Simulation summary

Within hybrid DFT (HSE06), HgIn2Te2Se2 in P1 is found to have a computed direct gap E_g^dir of 1.25 eV, a computed electronic band gap E_g with SOC included of 1.08 eV and a computed smallest same-k valence-to-conduction gap with SOC of 1.08 eV. MnSc2CrO6 in P2_1/c, #14 was studied in r2SCAN+U shifted to the HSE06 gap, where its zero-frequency electronic refractive index equals 2.18, its high-frequency dielectric constant ε_∞ equals 4.74, its optical constant n at 589 nm equals 2.25, its Δn(λ → ∞) equals 0.177, its birefringence Δn at 589 nm equals 0.213 and its constringence equals 21. CrAmTeO6 in P-31c was studied in r2SCAN+U, where its volume equals 13 Å3/atom. Within r2SCAN shifted to the HSE06 gap, BT2 in C2/m, #12 is found to have a zero-frequency electronic refractive index of 2.18, a high-frequency dielectric constant ε_∞ of 4.75, an optical constant n at 589 nm of 2.25, a Δn(λ → ∞) of 0.029, a birefringence Δn at 589 nm of 0.046 and a constringence of 22.